At the rev-vdW-DF2 level, an ordered monolayer of the alkyne C14H26 (R-C≡CH → RCC* + ½ H2, R = dodecyl) on bare Ni(111) (5.5 molecules per nm², 2 per cell) (remark: not checked against measurements; uncertain by about 0.2 μB) shows a Δμ_spin of the ferromagnetic slab (coated − uncoated) of -1.2 μB per molecule.